## junction between NaNbO3 and LaSc0.75Al0.25O3 on a (001) NaNbO3 substrate
a dielectric-dependent hybrid + SOC results
hole barrier from the first layer into the second: -0.208 eV
calculated first layer's gap: 3.531 eV
calculated second layer's gap: 6.272 eV

## junction between Sr0.5Ba0.5TiO3 and YGaO3 on a (001) SrTiO3 substrate
a dielectric-dependent hybrid + SOC results
hole barrier from the first layer into the second: 0.467 eV
calculated first layer's gap: 3.300 eV
calculated second layer's gap: 5.972 eV

## junction between Ga0.875Al0.125N and Ga0.875In0.125N on a (0001) ZnO substrate
HSE06 + SOC results
remark: this method failed a lab check: barrier for holes
hole barrier from the first layer into the second: -0.124 eV

## Ba0.5Pb0.5HfO3/SrHfO3 on BaSnO3(001)
a dielectric-dependent hybrid + SOC results
hole barrier from the first layer into the second: 0.815 eV
calculated first layer's gap: 4.457 eV
calculated second layer's gap: 6.383 eV

## junction between InSb0.3125P0.6875 and CdSe on a (110) GaSb substrate
HSE06 + SOC results
hole barrier from the first layer into the second: 0.960 eV
calculated second layer's gap: 1.389 eV

## junction between NaTaO3 and NaNb0.5Ta0.5O3 on a (001) SrTiO3 substrate
a dielectric-dependent hybrid + SOC results
hole barrier from the first layer into the second: -0.116 eV
calculated first layer's gap: 4.452 eV
calculated second layer's gap: 3.915 eV

## junction between Ga0.125Al0.875As and Ge on a (110) Ge substrate
HSE06 + SOC results
hole barrier from the first layer into the second: -1.167 eV
calculated first layer's gap: 1.959 eV
calculated second layer's gap: 0.716 eV

## junction between β-Ga1.75Al0.25O3 and β-Ga1.25Al0.75O3 on a (001) β-Ga1.75Al0.25O3 substrate
a dielectric-dependent hybrid + SOC results
remark: this method failed a lab check: barrier for holes
hole barrier from the first layer into the second: 0.061 eV

## junction between Zn0.1875Cd0.0625Mg0.75Te and InSb on a (110) InSb substrate
HSE06 + SOC results
hole barrier from the first layer into the second: -1.226 eV
calculated first layer's gap: 2.385 eV
calculated second layer's gap: 0.077 eV

## CaZr0.25Ti0.75O3/La0.5Bi0.5GaO3 on K0.5Na0.5TaO3(001)
a dielectric-dependent hybrid + SOC results
hole barrier from the first layer into the second: -0.721 eV
calculated first layer's gap: 4.018 eV
calculated second layer's gap: 4.134 eV

## junction between KSb0.5Nb0.5O3 and PbSn0.5Zr0.5O3 on a (001) KSb0.5Nb0.5O3 substrate
a dielectric-dependent hybrid + SOC results
hole barrier from the first layer into the second: -0.972 eV
calculated first layer's gap: 4.527 eV
calculated second layer's gap: 3.084 eV

## junction between Al0.625In0.375Sb and MgTe0.875Se0.125 on a (110) Al0.625In0.375Sb substrate
HSE06 + SOC results
hole barrier from the first layer into the second: 1.383 eV
calculated first layer's gap: 1.226 eV
calculated second layer's gap: 2.869 eV

## junction between Sn0.03125Ge0.96875 and ZnTe0.25Se0.75 on a (110) GaAs substrate
HSE06 + SOC results
hole barrier from the first layer into the second: 1.156 eV
calculated first layer's gap: 0.579 eV
calculated second layer's gap: 1.953 eV

## junction between Ga0.875Al0.125N and Ga0.9375In0.0625N on a (0001) GaN substrate
HSE06 + SOC results
remark: this method failed a lab check: barrier for holes
hole barrier from the first layer into the second: -0.188 eV

## junction between BaGe0.25Zr0.75O3 and SrSn0.5Zr0.5O3 on a (001) SrSn0.5Zr0.5O3 substrate
a dielectric-dependent hybrid + SOC results
hole barrier from the first layer into the second: 0.370 eV
calculated first layer's gap: 5.492 eV
calculated second layer's gap: 6.703 eV

## Al0.875Ga0.125N/Al0.3125Ga0.6875N on AlN(0001)
HSE06 + SOC results
remark: this method failed a lab check: barrier for holes
hole barrier from the first layer into the second: -0.574 eV